Calculations on gaseous Pt(CO)3(SMe2)⁻ (doublet, in loosely held pieces, anion of: tricarbonyl(dimethyl sulfide)platinum) with ωB97X-D3(BJ) yield a Hirshfeld charge on the Pt atom of -0.02 e and a Hirshfeld spin population on the Pt atom of 0.17.